Computed values

gas-phase dissociative electron attachment e⁻ + MnCp(CO)2(PF3) → MnCp(CO)2⁻ + PF3 | PBE0-D3(BJ)//ωB97X-D3(BJ) (remark: not checked against measurements; the double hybrid and the other functionals disagree) | thermodynamic threshold (T = 0 K) 0.62 eV
gas-phase ion-pair formation e⁻ + Ti(OMe)4(AsH3) → Ti(OMe)4⁻ + AsH3⁺ + e⁻ | B2GP-PLYP-D3(BJ)//ωB97X-D3(BJ) (remark: not checked against measurements) | thermodynamic threshold (T = 0 K) 9.65 eV
gas-phase DEA reaction WF<sub>4</sub>Cl<sub>2</sub> + e⁻ → WF<sub>3</sub>Cl<sub>2</sub>⁻ + F | CCSD(T)//ωB97X-D3(BJ) (remark: not checked against measurements; some of this molecule's thresholds have a large triples correction) | thermodynamic threshold (T = 0 K) 1.30 eV
the gas-phase dissociative ionization e⁻ + Co(CO)(NO)(thf) → Co(CO)(NO) + THF⁺ + 2 e⁻, thf: tetrahydrofuran | ωB97M-V//ωB97X-D3(BJ) (remark: not checked against measurements; spin-contaminated) | thermodynamic threshold (T = 0 K) 10.25 eV
the gas-phase dissociative ionization e⁻ + Pt(CO)2(NCMe) → Pt(CO)(NCMe) + CO⁺ + 2 e⁻, NCMe: acetonitrile | CCSD(T)//ωB97X-D3(BJ) (remark: not checked against measurements) | thermodynamic threshold (T = 0 K) 14.53 eV
gas-phase dissociative ionization e⁻ + In(NMe2) → In + NMe2⁺ (rearranged) + 2 e⁻ | PBE0-D3(BJ)//ωB97X-D3(BJ) (remark: not checked against measurements) | thermodynamic threshold (T = 0 K) 8.25 eV
gas-phase electron-impact dissociative ionization Zr(GeH<sub>3</sub>)Cl<sub>3</sub> + e⁻ → GeH<sub>3</sub>⁺ + ZrCl<sub>3</sub> + 2e⁻ | CCSD(T)//ωB97X-D3(BJ) (remark: not checked against measurements) | thermodynamic threshold (T = 0 K) 10.34 eV
dissociative electron attachment to gas-phase Cr(CO)<sub>5</sub>(NH<sub>3</sub>) producing Cr(CO)<sub>4</sub>(NH<sub>3</sub>)⁻ and CO | ωB97M-V//ωB97X-D3(BJ) (remark: not checked against measurements) | thermodynamic threshold (T = 0 K) 0.47 eV
gas-phase dissociative electron attachment e⁻ + Rh(iPr-amd)(C2H4) → Rh(iPr-amd)⁻ + C2H4, iPr-amd: N,N'-diisopropylacetamidinato | PBE0-D3(BJ)//ωB97X-D3(BJ) (remark: not checked against measurements; a ground state's spin is unsure) | thermodynamic threshold (T = 0 K) 1.56 eV
the gas-phase ion-pair formation e⁻ + GaMe3(SMe2) → GaMe3⁻ + Me2S⁺ + e⁻ | CCSD(T)//ωB97X-D3(BJ) (remark: not checked against measurements) | thermodynamic threshold (T = 0 K) 9.34 eV
gas-phase dissociative ionization e⁻ + Mg(EtCp)(OH) → Mg(EtCp)⁺ + OH + 2 e⁻ | PBE0-D3(BJ)//ωB97X-D3(BJ) (remark: not checked against measurements) | thermodynamic threshold (T = 0 K) 10.88 eV
gas-phase ion-pair formation e⁻ + BMe2(acac) → BMe(acac)⁺ + CH3⁻ + e⁻, acac: acetylacetonato | r2SCAN-D4//ωB97X-D3(BJ) (remark: not checked against measurements) | thermodynamic threshold (T = 0 K) 8.02 eV
the gas-phase dissociative ionization e⁻ + Hf(iPr)(NMe2)3 → Hf(iPr)(NMe2)2⁺ (rearranged) + NMe2 + 2 e⁻ | PBE0-D3(BJ)//ωB97X-D3(BJ) (remark: not checked against measurements) | thermodynamic threshold (T = 0 K) 9.33 eV
gas-phase dissociative ionization e⁻ + Ti(OMe)4(AsH3) → Ti(OMe)4 + AsH3⁺ + 2 e⁻ | B2GP-PLYP-D3(BJ)//ωB97X-D3(BJ) (remark: not checked against measurements) | thermodynamic threshold (T = 0 K) 9.81 eV
e⁻ + AlCl2(bis(trimethylsilyl)amide) → AlCl2 + rearranged bis(trimethylsilyl)amide⁺ + 2 e⁻ in the gas phase, hmds: bis(trimethylsilyl)amido | ωB97M-V//ωB97X-D3(BJ) (remark: not checked against measurements) | thermodynamic threshold (T = 0 K) 10.51 eV
gas-phase dissociative ionization e⁻ + AlCl2(iPr-amd) → AlCl(iPr-amd)⁺ + Cl + 2 e⁻, iPr-amd: N,N'-diisopropylacetamidinato | ωB97M-V//ωB97X-D3(BJ) (remark: not checked against measurements) | thermodynamic threshold (T = 0 K) 10.74 eV